Computed values

neutral-water cleavage of the Si-Si bond in SiF₃-SiF₃, a cluster model for silicon, in the aqueous phase, microsolvated by 3 additional waters, in pure water, associative channel / ωB97M-V/SMD//B3LYP-D4 (remark: this method missed its lab check) / electronic energy of the third intermediate, bond-cleaved species carrying a new group on the central atom, measured from the separated reactants: -49.3 kJ mol⁻¹ / ΔE_el(TS4, H transfer) vs. separated reactants: -37.3 kJ mol⁻¹ / electronic energy of the exit-channel complex relative to the separated-reactant asymptote: -179.5 kJ mol⁻¹